Calculated properties

Q: What does ωB97M-V/SMD//B3LYP-D4 with 12 explicit outer waters give for [WO₂F₂(H₂O)₂]⁰(aq) (singlet state, octahedral geometry)?
A: The total intrinsic atomic orbital charge on the outer waters is 0.24 e.

Q: What does HSE give for hafnium at an interstitial site in diamond cubic Si (charge +2, spin 1, about C3v symmetry, nucleus: Si with 4 Si at 2.34 to 2.45 Å and 1 Hf at 2.85 Å, 2.85 Å from the atom with the most spin, mean of 3 alike) (remark: the ground state is unsure; the isotropic part lacks core polarization)?
A: The principal ²⁹Si hyperfine value (smallest in size) is 1.23 MHz, the principal ²⁹Si hyperfine value (middle in size) is 1.90 MHz and the principal ²⁹Si hyperfine value (largest in size) is -18.2 MHz.

Q: What does HSE06 ΔSCF on r2SCAN geometries give for a Zn atom (neighbours O at 1.91, 1.97, 2.00 and 2.13 Å; nearest metal Ga at 2.74 Å; 2.55 Å from the defect) at interstitial H (charge +1; as a hydroxyl; nearest metals Zn at 2.4 Å, Zn at 2.5 Å, Zn at 2.5 Å, Zn at 2.6 Å and Zn at 2.6 Å) in amorphous ternary oxide containing gallium and zinc in a mole ratio of 1 to 5 (remark: not checked against measurements; a learned potential made the glass; without the cell's charged background, about 0.2 eV higher per unit of positive charge)?
A: The core-level Zn 2p binding-energy shift (relative to its element's mean in the defect-free film) is 0.31 eV.

Task: estimate the r2SCAN ΔSCF on r2SCAN+rVV10 geometries result for a surface O atom (bonded to H and 2 Hf; donating an H bond to Br; 0.1 Å above the adsorbate-free surface's top heavy atom) beside reacted HBr (split into Br (on Hf) and H (on O)) on pristine monoclinic HfO₂(001) (surface concentration Γ = 0.95 nm⁻²) (remark: its lab check passed, but had no case like this; the surface is metastable, as it has a lower form; other products may be lower).
Answer: core-level O 1s binding energy (from the vacuum level of the adsorbate-free surface, calibrated to one measured line) 537.48 eV, core-level O 1s binding-energy shift (relative to the substrate's own line) 1.43 eV, initial-state part of the O 1s shift (relative to the substrate's own line) 0.44 eV and final-state (screening) part of the O 1s shift (relative to the substrate's own line) 0.99 eV

Q: What does r2SCAN+rVV10 give for Ca-substituted polar orthorhombic ZrO₂ with Ca on 3.12% of cation sites and 1.56% of the O sites vacant to compensate it ((111) thin film, -3% epitaxial strain, one Zr₃₁CaO₆₃ SQS supercell, lowest unconstrained path found for ferroelectric switching of 32 f.u.) (remark: not checked against measurements; the path passes a structure below both polar states)?
A: The switching barrier is 18.6 meV per formula unit.

Task: estimate the r2SCAN+rVV10 result for the reaction MoCl5 → MoCl4* + Cl* on amorphous SiO₂ surface with 4.1 F atoms per nm² (surface cell area 1.45 nm²) (remark: one patch of a glass that a learned potential made; the slab has a lower form).
Answer: length of the new Cl-Si bond in the product 2.03 Å

Q: What does r²SCAN give for an In atom (with a share of the trapped electrons; neighbours O at 2.16, 2.34 and 2.46 Å; nearest metal Zn at 2.99 Å; 2.49 Å from the defect) at interstitial H (charge -1; as a hydroxyl; nearest metals Ga at 2.4 Å, In at 2.5 Å, In at 2.6 Å, In at 2.8 Å and Ga at 3.0 Å) in amorphous InGaZnO4 of low density (4.75 g/cm³) (remark: not checked against measurements; a learned potential made the glass; it may ionize in a larger cell; metals trap two of the electrons, and in HSE06 such forms are almost never as stable as charge +1; without the cell's charged background, about 0.2 eV higher per unit of positive charge; with the core hole its sign may differ)?
A: The initial-state In 1s binding-energy shift (relative to its element's mean in the defect-free film) is -0.42 eV and the initial-state In 1s binding-energy shift (relative to the same atom without the defect) is -0.61 eV.

Q: What does r2SCAN+rVV10 give for a C atom (in C3H7Cl2Si; bonded to 2 H and 2 C) of reacted Si(nPr)Cl3 (split into C3H7Cl2Si (on O) and Cl (on Mo)) on Mo(110), with half a layer of O in threefold hollows (2×1) (coverage 0.89 per nm²) (remark: other products may be lower)?
A: The shortest bond length C-H is 1.09 Å, the longest bond length C-H is 1.11 Å, the shortest bond length C-C is 1.52 Å, the longest bond length C-C is 1.53 Å and the height above the adsorbate-free surface's top heavy atom is 2.3 Å.

Task: estimate the HSE06 ΔSCF result for a Si atom (bonded to 4 O at 1.58 to 1.66 Å; 0.3 Å into the amorphous Al2O3 from the interface) in a stack of amorphous SiO₂ capped with amorphous Al₂O₃ (remark: atoms' shifts narrowly missed their lab check; one small model of the interface; the frozen core made Si's shifts 12% too large in test molecules; includes this model's interface dipole).
Answer: core-level Si 2p binding-energy shift (relative to the mean line inside the amorphous SiO2) 1.16 eV

Task: estimate the rev-vdW-DF2 result for Ti(NH₃)Cl* on N/Ti-terminated TiN(100) (remark: this method missed its lab check).
Answer: formation energy (against Ti(s), HCl(g), NH3(g) and H2(g)) -1.82 eV

Q: What does r2SCAN+rVV10 give for a single Ta adatom on one-layer MoS₂ (no reaction with the surface) (remark: this method missed its lab check; rests on an intact structure that is metastable against reacting with the surface)?
A: The binding energy against the free atom (positive if bound) is 3.08 eV.

Task: estimate the HISS + transition-state theory with r2SCAN prefactors result for a-Ga₂O₃:H_i (180-atom supercell, sample 5) (remark: a learned potential made the glass; the activation energy is too high, to judge by measurements).
Answer: log10 of the defect's diffusivity in cm²/s (charge +1, at 100 °C) -21.4, log10 of the defect's diffusivity in cm²/s (charge +1, at 200 °C) -17.2, log10 of the defect's diffusivity in cm²/s (charge +1, at 300 °C) -14.4 and log10 of the defect's diffusivity in cm²/s (charge +1, at 400 °C) -12.5

Q: What does scalar-relativistic ωB97M-V give for an isolated pair of neutral Sr and Re atoms (lowest electronic state found, spin-unrestricted) (remark: unlike r2SCAN's)?
A: The net number of unpaired spins (1.8 Å apart) is 3 and the net number of unpaired spins (2.6 Å apart) is 5.

Q: What does ωB97M-V//ωB97X-D3(BJ) give for the vapor-phase ligand metathesis of TiBr₄ with AlI₃ giving TiBr₃I and AlBrI₂ (remark: not checked against measurements)?
A: The reaction enthalpy at 298 K is 2.3 kJ/mol, the Gibbs energy of reaction at 100 °C and 1 bar is -5.1 kJ/mol, the Gibbs energy of reaction at 200 °C and 1 bar is -7.0 kJ/mol, the Gibbs energy of reaction at 300 °C and 1 bar is -9.0 kJ/mol and the Gibbs energy of reaction at 400 °C and 1 bar is -10.9 kJ/mol.

Q: What does RPBE//r2SCAN+rVV10 give for the reaction Cu* + 2 Cl* + 2 Hhfac(g) → Cu vacancy + Cu(hfac)2(g) + 2 HCl(g) at a top Cu atom (originally bonded to 4 Cl) on CuCl₂(001) (1.67 nm² supercell) (remark: r2SCAN+rVV10 missed its lab check on which materials etch; a lower magnetic state may exist; its electronic state is in doubt)?
A: The overall reaction energy per atom removed is 1.26 eV.

Q: What does ωB97M-V/C-PCM//B3LYP-D4 with no outer waters and a literature proton hydration energy give for the deprotonation of [Mn(NH₂OH)(H₂O)₅]²⁺ in water to give [Mn(NH₂OH)(OH)(H₂O)₄]⁺ and H⁺ (ligand, in any protonation state: hydroxylamine) (remark: the same calculation in ωB97M-V/SMD missed its lab check)?
A: The pKa at 25 °C is 4.1.

Q: What does HSE06-D3(BJ)//r2SCAN+rVV10 give for the reaction O-H* + HfCl4 → O-HfCl3* + HCl at a full inhibitor layer of aniline (bound by aniline + OH* → C6H6N* + H2O; 2.3 per nm²) on hydroxylated ZrO₂(1̄11) in the monoclinic phase, with 4.5 bridging OH/nm² (surface cell area 1.33 nm²) (remark: not checked against measurements; an unconfirmed saddle)?
A: The transition-state energy (relative to the separated reactants) is -2.01 eV and the shift of the transition-state energy by the inhibitor (inhibited less uninhibited surface, each at its best site) is 0.79 eV.

Task: estimate the r2SCAN+rVV10 result for aluminum and tantalum co-doped tetragonal-phase Hf₀.₅Zr₀.₅O₂ (P42/nmc), at 6.25% and 6.25% of cation sites, respectively (lattice-matched to the polar phase's (001) plane under -2% biaxial strain, own minimum-energy orientation, cation disorder from a single Hf₁₄Zr₁₄Al₂Ta₂O₆₄ SQS) (remark: the tetragonal cell is distorted, and is tetragonal only on average).
Answer: effective coordination number of Al 4.0, mean bond length of Al 1.795 Å, effective coordination number of Hf 6.5, mean bond length of Hf 2.118 Å, effective coordination number of Zr 6.1 and mean bond length of Zr 2.117 Å

Q: What does RPBE//rev-vdW-DF2 give for the elementary step MoOCl* + * → MoO* + Cl* on tetragonal MoSi₂(112) with Si termination?
A: The activation barrier from the adsorbed reactant is 0.74 eV.

Q: What does transition-state theory on optB88-vdW//r2SCAN+rVV10 give for the reaction F* + BuSH → SBu* + HF (BuSH = butanethiol) on amorphous Si3N4 with 4.3 F and 4.3 NH per nm² (1.16 nm² cell, gas at 10 Pa) (remark: r2SCAN+rVV10 missed its lab check on sticking probabilities; its edge-sharing tetrahedra may be unusually reactive; one patch of a glass that a learned potential made; the slab has a lower form)?
A: The Arrhenius activation energy of the reaction from the adsorbed state (250 °C) is 1.74 eV, the log10 of the rate constant of the reaction from the adsorbed state in s⁻¹ (250 °C) is -5.5, the log10 of the reverse rate constant in s⁻¹ (250 °C) is 5.0 and the log10 of the reaction probability per collision (250 °C) is -15.3.

Task: estimate the r2SCAN+rVV10 on rescaled r2SCAN geometries result for carbon at an interstitial site in W [Im3̄m, #229] (energetically preferred site, surrounded by 6 W, C chemical potential set by diamond) (remark: the same calculation in r2SCAN missed its lab check on heats of solution).
Answer: solution energy (without zero-point energy) 2.06 eV

Q: What does r²SCAN give for fluorine at an interstitial site in 4H-SiC (4H polytype, charge -1, atom: F with 3 Si at 1.87 Å and 6 C at 2.26 to 2.29 Å, part of the defect)?
A: The Bader charge of F (ground state) is -0.98 e.

Q: What does rev-vdW-DF2 give for a single Mn dopant replacing a host atom 2.4 Å under the Al(111) surface?
A: The height of Mn above the clean surface's top atoms is -2.43 Å, the displacement of Mn from the lattice site is 0.05 Å, the distance from Mn to the nearest Al is 2.76 Å, the Bader charge of Mn is -0.39 e, the change in the slab's magnetic moment is 2.8 μB and the largest displacement of a host atom is 0.08 Å.

Q: What does r2SCAN+rVV10 give for pseudomorphic Ag/Ru(0001) (2-ML overlayer)?
A: The work function is 4.70 eV, the shortest distance from the first layer to substrate Ru is 2.88 Å, the Bader charge per atom of the first layer is -0.01 e, the magnitude of the top layer's Hirshfeld spin moment per atom is 0.00 μB and the top layer's d-band centre relative to the Fermi level is -4.67 eV.